First-principles data

Task: estimate the r²SCAN on HSE06 geometries result for Mg on In's site next to a vacancy of P in zinc-blende InP in F-43m (charge +1, spin 1/2, about C3v symmetry) (remark: this charge is never the stable one).
Answer: net spin on all the In atoms 0.65 electrons, net spin on all the Mg atoms 0.04 electrons and net spin on all the P atoms 0.31 electrons

Q: What does r²SCAN on HSE06 geometries give for the O_{i}–Zr_{In} complex in c-In2O3 (0 charge state, spin-1/2, at the In site with 6 O neighbors at an average distance of 2.19 Å, near-C1 symmetry) (remark: this charge is never the stable one)?
A: The net spin on all the In atoms is -0.01 electrons, the net spin on all the O atoms is 1.03 electrons and the net spin on all the Zr atoms is -0.02 electrons.